DFT results

Calculations on MgPd2Zn in P4/mmm with PBEsol yield a θD from the mean sound velocity of 326.4 K.
With PBEsol, we obtain for AgAuPdLa in R3m a θD from the mean sound velocity of 182.6 K.
Calculations on SnMgCs2 in Cmcm with BEEF-vdW yield a θD from the mean sound velocity of 102.3 K.
Calculations on InAsP2Se6 in P21 with MACE-MPA-0 (machine-learned potential) (remark: doubtful: it relaxed to a cell whose proportions differ from the given one's by over 8%) yield a θD from the mean sound velocity of 103.1 K.
Calculations on SnSi4C2Ge3 in Imm2 with PET-MAD-S 1.6 (machine-learned potential) yield a θD from the mean sound velocity of 474.0 K.
Calculations on C16N8H48BrCl3 in P1 with r2SCAN yield a θD from the mean sound velocity of 336.4 K.
Calculations on H4Hg2N2BrCl in Pmm2 with HSE06+D3 yield a θD from the mean sound velocity of 174.9 K.
With PBEsol, we obtain for HfZrPtAu in P4mm a θD from the mean sound velocity of 266.0 K.